compound & symmetry & case & theory & result \\
\hline
Ba2SbTeSe5 & Cmc21 & (0 1 0) surface, Se-terminated, with Te and Se beneath & r²SCAN+rVV10 & outer atoms move out from slab middle (Se) -0.29 Å \\
BaAgP3O9 & P212121 & (011) surface, ending in BaO over O & r2SCAN & outer atoms move out from slab middle (O) -0.07 Å; outer atoms move out from slab middle (Ba) -0.23 Å \\
Ni3P & Cmcm & (0 0 1) surface, Ni-terminated, with NiP beneath & r2SCAN & outer atoms move out from slab middle (Ni) -0.19 Å \\
Zr8Co2IrCu & C222 & (0 1 0) surface, terminated by half a plane of Zr, with 2 Zr beneath & r2SCAN & outer atoms move out from slab middle (Zr) -0.34 Å \\
α-Rh2As & - & (1 1 1) surface, Rh-terminated, with As beneath & r2SCAN & outer atoms move out from slab middle (Rh) -0.11 Å \\
Au3SnSb2 & I4/mmm & (1 1 0) surface, Au3SnSb2-terminated, with Au3SnSb2 beneath & r2SCAN & outer atoms move out from slab middle (Au) -0.01 Å; outer atoms move out from slab middle (Sn) -0.09 Å; outer atoms move out from slab middle (Sb) -0.07 Å \\
Hg(OH)F & P212121 & (1 0 0) surface, H-terminated, with O, F and 2 Hg beneath & r2SCAN & outer atoms move out from slab middle (H) -0.59 Å \\
Zr2Fe3Ge & P63/mmc & (10-10) surface, terminated by half a plane of Ge, with 2 Fe beneath & r2SCAN & outer atoms move out from slab middle (Ge) -0.16 Å \\